Calculated properties

We ran r2SCAN with a full core hole on an O atom (of a hydroxyl; neighbours In at 2.09 Å (which has 5 O), Zn at 2.09 Å (4 O), In at 2.27 Å (6 O); H at 1.001 Å; 1.0 Å from the defect) at interstitial H (charge +1; as a hydroxyl; nearest metals In at 2.4 Å, In at 2.7 Å, Zn at 2.8 Å, Ga at 2.8 Å and In at 2.9 Å) in amorphous InGaZnO4 (1 eV broadening, energy scale calibrated to ZnO's measured peak) (remark: such values missed their lab check; a learned potential made the glass) and found that its O K-edge absorption onset at a cross section of 0.25 Mb is 533.41 eV, its intensity-weighted mean energy of the O K-edge absorption (528–548 eV) is 539.52 eV, its O K-edge XAS peak position (1st of 3 peaks) is 539.6 eV, its absorption peak position E_peak at the O K edge (peak 2 of 3) is 542.3 eV and its E_peak (O K-edge absorption, peak 3 of 3) is 546.4 eV.